First-principles data

Q: What does PBEsol ΔSCF on r2SCAN+rVV10 geometries give for a C atom (bonded to H, 2 C and Zr; one of 5 alike) of intact adsorbed ZrCp(NMe2)3 on monoclinic HfO2(-111) fluorinated to 18.3 F atoms/nm² (adsorbate coverage of 0.76 per nm²) (remark: its lab check passed, but had no case like this; the surface is metastable, as it has a lower form; partly dissociated, with a bond stretched by over 18%; a bond of the surface opens)?
A: The core-level C 1s binding energy (from the vacuum level of the adsorbate-free surface, calibrated to one measured line) is 291.11 eV.

Task: estimate the RPBE ΔSCF on r2SCAN+rVV10 geometries result for a C atom (bonded to O and Mo; one of 4 alike) of intact adsorbed Mo(CO)6 on clean Cu(100) surface (adsorbate coverage of 0.99 per nm²) (remark: its lab check passed, but had no case like this; at best metastable, as a reacted form is lower).
Answer: core-level C 1s binding energy (from the Fermi level, calibrated to one measured line) 285.98 eV

Q: What does r2SCAN ΔSCF on r2SCAN+rVV10 geometries give for a C atom (in a molecule with no bond to the surface; bonded to 3 H and N; one of 4 alike) of intact adsorbed SiMe2(NMe2)2 on hydroxyl-terminated α-Al2O3(0001) at a bridging OH coverage of 15.3 nm⁻² (adsorbate coverage of 0.73 per nm²) (remark: its lab check passed, but had no case like this)?
A: The core-level C 1s binding energy (from the vacuum level of the adsorbate-free surface, calibrated to one measured line) is 290.25 eV.

Q: What does r2SCAN ΔSCF on r2SCAN+rVV10 geometries give for a C atom (in C8H13Pt; bonded to 3 C) of reacted Pt(MeCp)Me3 (split into C8H13Pt (on Ta) and CH3 (on Ta)) on clean Ta(110) surface (adsorbate coverage of 0.81 per nm²) (remark: its lab check passed, but had no case like this; other products may be lower)?
A: The core-level C 1s binding energy (from the Fermi level, calibrated to one measured line) is 284.15 eV.

Q: What does PBEsol ΔSCF on r2SCAN+rVV10 geometries give for a C atom (bonded to 3 H and Al) of intact adsorbed AlMeCl2 on α-cristobalite SiO2(101) with OSiMe3 and OH coverages of 2.4 and 2.4 nm⁻² (adsorbate coverage of 0.61 per nm²) (remark: its lab check passed, but had no case like this; one of several forms of this termination)?
A: The core-level C 1s binding energy (from the vacuum level of the adsorbate-free surface, calibrated to one measured line) is 288.38 eV.

Task: estimate the RPBE ΔSCF on r2SCAN+rVV10 geometries result for a C atom (bonded to 2 C and Co, and to Mo of the surface) of intact adsorbed dicobalt hexacarbonyl tert-butylacetylene on clean Mo(110) surface (adsorbate coverage of 0.65 per nm²) (remark: its lab check passed, but had no case like this; partly dissociated, with a bond stretched by over 18%).
Answer: core-level C 1s binding energy (from the Fermi level, calibrated to one measured line) 283.46 eV

Task: estimate the HSE06 ΔSCF on r2SCAN+rVV10 geometries result for a C atom (in C9H17HfN2; bonded to 3 H and N; 2.7 Å above the adsorbate-free surface's top heavy atom; one of 2 alike) of reacted HfCp(NMe2)3 (split into C9H17HfN2 (on Al and N) and C2H6N (on Al)) on bare (10-10) face of AlN (adsorbate coverage of 0.59 per nm²) (remark: its lab check passed, but had no case like this; other products may be lower).
Answer: core-level C 1s binding energy (from the vacuum level of the adsorbate-free surface, calibrated to one measured line) 290.37 eV

Task: estimate the r2SCAN ΔSCF on r2SCAN+rVV10 geometries result for a C atom (in C5MoO5; bonded to O and Mo; one of 5 alike) of reacted Mo(CO)6 (split into C5MoO5 (on O) and CO (on W)) on W(110)-(2×1) with 0.5 ML of O in threefold hollow sites (adsorbate coverage of 0.88 per nm²) (remark: its lab check passed, but had no case like this; other products may be lower).
Answer: core-level C 1s binding energy (from the Fermi level, calibrated to one measured line) 286.09 eV

Task: estimate the PBEsol ΔSCF on r2SCAN+rVV10 geometries result for a C atom (in CH3; bonded to 3 H, and to Al of the surface) of the adsorbed product of the step AlMe2(OiPr) → AlMe(OiPr)* + Me* on clean Al(111) surface (adsorbate coverage of 0.91 per nm²) (remark: its lab check passed, but had no case like this; the product may have lower forms).
Answer: core-level C 1s binding energy (from the Fermi level, calibrated to one measured line) 283.29 eV

Q: What does HSE06 ΔSCF on r2SCAN+rVV10 geometries give for a C atom (in C4H12N2Si; bonded to 3 H and N; one of 4 alike) of the adsorbed product of the step N-SiH(NMe2)2* + H → N-Si(NMe2)2* + H2 (earlier: SiH(NMe2)3 binds at N-H and loses NMe2 as HNMe2) on NH2- and NH-covered beta-phase Si3N4(0001) (6.0 and 6.0 per nm², respectively) (adsorbate coverage of 0.67 per nm²) (remark: its lab check passed, but had no case like this; the product may have lower forms)?
A: The core-level C 1s binding energy (from the vacuum level of the adsorbate-free surface, calibrated to one measured line) is 290.00 eV.

Task: estimate the r2SCAN ΔSCF on r2SCAN+rVV10 geometries result for a C atom (in C6H18N3Ti; bonded to 3 H and N; C-N 1.44 Å; one of 5 alike) of the adsorbed product of the step Ti(NMe2)4 → Ti(NMe2)3* + NMe2* on bare Si(100) p(2×2) surface with tilted dimers (adsorbate coverage of 0.85 per nm²) (remark: its lab check passed, but had no case like this; the product may have lower forms).
Answer: core-level C 1s binding energy (from the vacuum level of the adsorbate-free surface, calibrated to one measured line) 291.06 eV

Q: What does r2SCAN ΔSCF on r2SCAN+rVV10 geometries give for a C atom (bonded to O and W; one of 3 alike) of intact adsorbed W(CO)6 on clean Co(0001) surface (adsorbate coverage of 1.19 per nm²) (remark: its lab check passed, but had no case like this; at best metastable, as a reacted form is lower)?
A: The core-level C 1s binding energy (from the Fermi level, calibrated to one measured line) is 285.73 eV.

Q: What does PBEsol ΔSCF on r2SCAN+rVV10 geometries give for a C atom (bonded to 2 H, O and C) of intact adsorbed BuOH on hydroxyl-covered monoclinic ZrO2(-111) with a bridging OH density of 4.5 × 10¹⁴ cm⁻² (adsorbate coverage of 0.75 per nm²) (remark: its lab check passed, but had no case like this; a bond of the surface opens)?
A: The core-level C 1s binding energy (from the vacuum level of the adsorbate-free surface, calibrated to one measured line) is 291.05 eV.

Task: estimate the r2SCAN ΔSCF on r2SCAN+rVV10 geometries result for a C atom (bonded to 3 H and C) of intact adsorbed acetic acid on clean Pt(111) surface (adsorbate coverage of 0.94 per nm²) (remark: the hole is probably overscreened in this small cell; a charge-transfer final state, so the main line may lie higher).
Answer: core-level C 1s binding energy (from the Fermi level, calibrated to one measured line) 285.51 eV

Q: What does HSE06 ΔSCF on r2SCAN+rVV10 geometries give for a C atom (bonded to 2 H and 2 C) of intact adsorbed Si(nPr)Cl3 on hydroxylated anatase TiO2(001), with 4.7 terminal OH per nm² (coverage 0.78 per nm²) (remark: its lab check passed, but had no case like this; the real surface's full reconstruction is left out)?
A: The core-level C 1s binding energy (from the vacuum level of the adsorbate-free surface, calibrated to one measured line) is 289.99 eV.

Task: estimate the r2SCAN ΔSCF on r2SCAN+rVV10 geometries result for a C atom (bonded to 3 H and N; one of 6 alike) of intact adsorbed HfCp(NMe2)3 on bare GaAs(110) (coverage 0.74 per nm²) (remark: its lab check passed, but had no case like this).
Answer: core-level C 1s binding energy (from the vacuum level of the adsorbate-free surface, calibrated to one measured line) 290.28 eV

Q: What does r2SCAN ΔSCF on r2SCAN+rVV10 geometries give for a C atom (in C6H17N2OZr; bonded to 2 H, N and C; one of 2 alike) of the adsorbed product of the step O-Zr(NEtMe)3* + H2O → O-Zr(NEtMe)2(OH)* + HNEtMe (earlier: Zr(NEtMe)4 binds at O-H and loses NEtMe as HNEtMe) on hydroxylated (0001) surface of hexagonal La2O3 with 10.0 OH groups per nm² (adsorbate coverage of 0.83 per nm²) (remark: its lab check passed, but had no case like this; one of several forms of this termination; the surface is metastable, as it has a lower form; the product may have lower forms; a little less sure, as it converged slowly)?
A: The core-level C 1s binding energy (from the vacuum level of the adsorbate-free surface, calibrated to one measured line) is 289.47 eV.

Task: estimate the PBEsol ΔSCF on r2SCAN+rVV10 geometries result for a C atom (bonded to 3 H and N; one of 4 alike) of intact adsorbed Hf(NEtMe)4 on clean Ir(111) surface (adsorbate coverage of 0.63 per nm²) (remark: its lab check passed, but had no case like this).
Answer: core-level C 1s binding energy (from the Fermi level, calibrated to one measured line) 284.50 eV

Q: What does r2SCAN ΔSCF on r2SCAN+rVV10 geometries give for a C atom (bonded to 3 H and C) of intact adsorbed BuSH on distorted, bare (100) slab of cubic TaN (adsorbate coverage of 0.65 per nm²) (remark: its lab check passed, but had no case like this; the thin slab distorts; the surface is metastable, as it has a lower form; the slab is probably too thin, so it may be 0.4 eV off; the hole is probably overscreened in this small cell)?
A: The core-level C 1s binding energy (from the Fermi level, calibrated to one measured line) is 285.98 eV.

Task: estimate the RPBE ΔSCF on r2SCAN+rVV10 geometries result for a C atom (bonded to 3 H and Al) of intact adsorbed AlMeCl2 on clean Ru(0001) surface (adsorbate coverage of 0.99 per nm²) (remark: its lab check passed, but had no case like this; at best metastable, as a reacted form is lower).
Answer: core-level C 1s binding energy (from the Fermi level, calibrated to one measured line) 282.97 eV

Q: What does PBEsol ΔSCF on r2SCAN+rVV10 geometries give for a C atom (in C5H13InNO; bonded to 2 H, C and In) of the adsorbed product of the step O-InMe(dmp)* + H2O → O-In(OH)(dmp)* + CH4 (earlier: InMe2(dmp) binds at O-H and loses Me as CH4; dmp = 3-dimethylaminopropyl) on hydroxylated wurtzite ZnO(0001), with 5.6 bridging OH per nm² (coverage 0.92 per nm²) (remark: its lab check passed, but had no case like this; the slab has an unscreened polarization field; the slab's own field lowers the top's lines by roughly 0.2 eV against the substrate's; the product may have lower forms)?
A: The core-level C 1s binding energy (from the vacuum level of the adsorbate-free surface, calibrated to one measured line) is 287.54 eV.